First-principles data

At the DFT (r2SCAN) level, an O vacancy with added F near the interface of amorphous SiO2 on β-Ga2O3(-201) (1.0 Å into the β-Ga2O3 from interface 1) (remark: one site in one model; not checked against measurements) shows a binding energy (positive if bound) relative to interstitial F 6.3 Å into the β-Ga2O3 (Fermi level at the VBM of β-Ga2O3) of 4.19 eV, a binding energy (positive if bound) relative to interstitial F 6.3 Å into the β-Ga2O3 (Fermi level at mid-gap of β-Ga2O3) of 4.19 eV and a binding energy (positive if bound) relative to interstitial F 6.3 Å into the β-Ga2O3 (Fermi level at the CBM of β-Ga2O3) of 1.24 eV.